Q: What does rVV10 give for a neutral Te-site vacancy (site 2 of 2) in trigonal NbWSe3Te (P3m1) (48-atom cell)?
A: The near-Fermi-level density of states (DOS, window half-width ≈ 0.4 eV) is 0.463 states/eV per atom.

Q: What does DFT (PBEsol) give for Ag substituting for Ni in Pt2NiZn (P4/mmm) (1 in 8)?
A: The near-Fermi-level density of states (DOS, window half-width ≈ 0.4 eV) is 0.906 states/eV per atom, the spin polarization near the Fermi level is -13.74 %, the total spin moment per cell is 4.853 Bohr magnetons and the largest atomic spin magnetic moment is 0.604 Bohr magnetons.